First-principles data

At the r2SCAN+rVV10 level, H4MgCdO4 (C2/m) shows a harmonic average of the effective mass of holes over crystal directions of 1.198 m_0, an arithmetic mean of the Voigt and Reuss shear moduli of 34.63 GPa, a Hill Young's modulus E<sub>H</sub> of 86.72 GPa, a max. Γ phonon freq. (computed cell) of 3802 cm^-1, an alloy formation enthalpy from the P-3m1 parent compounds H<sub>2</sub>CdO<sub>2</sub> and H<sub>2</sub>MgO<sub>2</sub> of 13.09 meV atom⁻¹ and a Voigt-Reuss-Hill Poisson ratio ν<sub>VRH</sub> of 0.252. According to DFT (PBEsol), Cd<sub>2</sub>Mg<sub>2</sub>S<sub>3</sub>Te (Pm) has a harmonic average of the effective mass of holes over crystal directions of 0.453 m_0, an arithmetic mean of the Voigt and Reuss shear moduli of 15.48 GPa, a Hill Young's modulus E<sub>H</sub> of 42.25 GPa, a max. Γ phonon freq. (computed cell) of 363.9 cm^-1, a Voigt-Reuss-Hill Poisson ratio ν<sub>VRH</sub> of 0.364 and an aggregate compressional wave velocity V<sub>P</sub> of 4.265 km s⁻¹. At the DFT (PBEsol) level, vacancy-ordered double perovskite Cs<sub>2</sub>TeBr<sub>6</sub> shows a harmonic average of the effective mass of holes over crystal directions of 1.501 m_0 and a max. Γ phonon freq. (computed cell) of 193.2 cm^-1. At the r2SCAN+rVV10 level, Zn<sub>4</sub>TiSiO<sub>8</sub> (F-43m) shows a harmonic average of the effective mass of holes over crystal directions of 1.221 m_0. At the DFT (PBEsol) level, In<sub>3</sub>Al<sub>2</sub>GaSb<sub>6</sub> (C2) (remark: doubtful: the gap is so narrow that the bands may be inverted) shows a harmonic average of the effective mass of holes over crystal directions of 0.042 m_0. At the PBE+D3(BJ) level, a freestanding sheet of MgCd<sub>2</sub>Cl<sub>6</sub> (P-31m) (2-layer stack) (remark: doubtful) shows a harmonic average of the effective mass of holes over crystal directions of 1.390 m_0. According to LDA (VWN), a freestanding sheet of 2H-MoTe<sub>2</sub> (1-layer-thick film) has a harmonic average of the effective mass of holes over crystal directions of 0.697 m_0. According to r2SCAN meta-GGA, a sheet of GeTe has a harmonic average of the effective mass of holes over crystal directions of 0.108 m_0. At the DFT (PBEsol) level, LiAgCo<sub>2</sub>O<sub>4</sub> (C2/m) (remark: doubtful) shows a harmonic average of the effective mass of holes over crystal directions of 3.986 m_0. At the DFT (PBEsol) level, Ca<sub>2</sub>TiSnO<sub>6</sub> (R3) (remark: doubtful) shows a harmonic average of the effective mass of holes over crystal directions of 2.360 m_0. At the r2SCAN meta-GGA level, Bi<sub>4</sub>O<sub>4</sub>IBr<sub>3</sub> (Pm) (remark: doubtful) shows a harmonic average of the effective mass of holes over crystal directions of 1.154 m_0. At the DFT-LDA level, ZrSn<sub>3</sub>S<sub>8</sub> (P2/m) shows a harmonic average of the effective mass of holes over crystal directions of 0.524 m_0. At the r2SCAN meta-GGA level, Sn<sub>4</sub>TeS<sub>3</sub>Se<sub>4</sub> (P3m1) shows a harmonic average of the effective mass of holes over crystal directions of 0.648 m_0. At the r2SCAN meta-GGA level, ZnInGaTe4 (I-4) shows a harmonic average of the effective mass of holes over crystal directions of 0.245 m_0 and an alloy formation enthalpy from the I-4 parent compounds ZnIn<sub>2</sub>Te<sub>4</sub> and ZnGa<sub>2</sub>Te<sub>4</sub> of 3.618 meV atom⁻¹. At the DFT (PBEsol) level, HfGeSi4N8 (Pm) shows a harmonic average of the effective mass of holes over crystal directions of 1.263 m_0. According to revPBE, YGaAl<sub>2</sub>O<sub>6</sub> (R3) has a harmonic average of the effective mass of holes over crystal directions of 2.161 m_0. According to rev-vdW-DF2, InGaSSe (R3m) has a harmonic average of the effective mass of holes over crystal directions of 0.200 m_0. At the r2SCAN+rVV10 level, Bi<sub>2</sub>Sc<sub>2</sub>S<sub>3</sub>Te<sub>3</sub> (Cm) shows a harmonic average of the effective mass of holes over crystal directions of 0.432 m_0. According to r2SCAN+D4, CdMgZn<sub>4</sub>Se<sub>6</sub> (P3m1) has a harmonic average of the effective mass of holes over crystal directions of 0.449 m_0 and an alloy formation enthalpy from the P3m1 parent compounds CdZn<sub>5</sub>Se<sub>6</sub> and CdMg<sub>5</sub>Se<sub>6</sub> of 6.374 meV atom⁻¹. According to DFT (PBEsol), Cs<sub>4</sub>SnTe<sub>2</sub>S<sub>2</sub> (Cmm2) (remark: doubtful) has a harmonic average of the effective mass of holes over crystal directions of 1.174 m_0. According to GLLB-SC, a sheet of BN (P-6m2) (1 layer) has a harmonic average of the effective mass of holes over crystal directions of 0.807 m_0. According to DFT (PBE), Cs<sub>2</sub>Ga<sub>2</sub>TeS<sub>3</sub> (P1) has a harmonic average of the effective mass of holes over crystal directions of 1.576 m_0 and an alloy formation enthalpy from the C2/c parent compounds CsGaS<sub>2</sub> and CsGaTe<sub>2</sub> of 6.451 meV atom⁻¹. According to r2SCAN+D3(BJ), a sheet of Zr2SSe3 (Cm) (2 layers) has a harmonic average of the effective mass of holes over crystal directions of 0.216 m_0. According to DFT (PBEsol), In<sub>2</sub>Al<sub>8</sub>P<sub>5</sub>Sb<sub>2</sub>As<sub>3</sub> (Cm) has a harmonic average of the effective mass of holes over crystal directions of 0.317 m_0 and an alloy formation enthalpy from the Cm parent compounds In<sub>2</sub>Al<sub>8</sub>P<sub>5</sub>Sb<sub>5</sub> and In<sub>2</sub>Al<sub>8</sub>P<sub>5</sub>As<sub>5</sub> of 8.095 meV atom⁻¹.